Computed values

Formula, Symmetry, System, Method, Remark, Result
Fr2 Na6 Se1 Te3, #42, -, PET-MAD-S 1.6 (machine-learned potential), -, Voigt–Reuss–Hill shear modulus 7.44 GPa; E_Hill 19.24 GPa; isotropic Poisson ratio (VRH) 0.293; polycrystalline longitudinal elastic wave velocity vl 2.583 km s⁻¹; S-wave velocity of the polycrystalline material 1.397 km s⁻¹; Debye temperature derived from elastic moduli 138.1 K
Ge3 Si11, #160, +1.6% uniaxial strain along [1-100], Tersoff (force field), -, strain energy per atom 2.315 meV/atom; uniaxial normal stress (compression negative) 2.265 GPa
L12 titanium trialuminide, -, -0.5% biaxial strain in the (001) plane, PET-MAD-S 1.6 (machine-learned potential), -, min. optical phonon freq. at Γ (imag. as negative) 276.8 cm-1
Al1 Ga3 La4, #8, -2% biaxial strain in the (001) plane, vdW-DF3-opt1, -, "near-Fermi-level density of states (DOS, window half-width ≈ 0.2 eV) 0.989 states/eV per atom"
Pt3 S3 Se5 Ti1, #6, -, rev-vdW-DF2, -, "near-Fermi-level density of states (DOS, window half-width ≈ 0.4 eV) 0.270 states/eV per atom"
Ca1 Cs1 P1, #129, -1% biaxial strain in the (001) plane, SCAN0, -, computed Eg^dir 3.457 eV
Ir1 Sr2 Zn1, #160, -, DFT-HSE06, doubtful, mean carrier speed at the Fermi energy 5.308 10⁵ m/s
Ga1 Sc2 Ti1, #123, -, optB86b-vdW, -, volume per atom 19.3 A^3/atom
magnesium germanium nitride (MgGeN2), #166, -, PBEsol on HSE06 bands + spin-orbit coupling, -, directionally averaged electron mobility at 300 K 414.4 cm²/(V s); ab-plane electron mobility μe at T = 300 K 461.3 cm²/(V s); electron mobility parallel to c at 300 K 320.5 cm²/(V s); directionally averaged electron mobility in the plane of the applied strain at T = 300 K 390.9 cm²/(V s); μe at 300 K (⊥ strained plane) 461.3 cm²/(V s); direction-averaged hole drift mobility at 300 K 73.32 cm²/(V s)
As2 Ga5 Sb3, #44, on the lattice of Al5As2Sb3, GW (G0W0@r²SCAN), -, computed Eg^dir 0.732 eV
C4 Mo1 W3, #8, -, optB86b-vdW, doubtful: it includes the strain energy of another functional's geometry, formation energy from the elements 0.30 eV/atom
S8 Sn2 Ta1 Zr1, #12, -, DFT-r2SCAN, -, "near-Fermi-level density of states (DOS, window half-width ≈ 0.4 eV) 0.247 states/eV per atom"
Au2 Ga2 Sc1 Y1, #164, -, PET-OMAD-S (machine-learned potential), -, C44 41.13 GPa; isotropic Poisson ratio (VRH) 0.288; polycrystalline longitudinal elastic wave velocity vl 4.105 km s⁻¹; S-wave velocity of the polycrystalline material 2.242 km s⁻¹; Debye temperature derived from elastic moduli 278.8 K
CoRhPt4Al6, I4/mmm, -, PET-OMat-S (machine-learned potential), -, formation energy from the elements -0.90 eV/atom
AuCd-type MoIr, -, -, DFT-PBEsol, without LO-TO splitting, highest optical phonon frequency at Γ 226 cm-1
Mg3Cd3S4Se2, P4mm, -, BEEF-vdW, -, reciprocal of the direction-averaged inverse hole effective mass 0.651 mₑ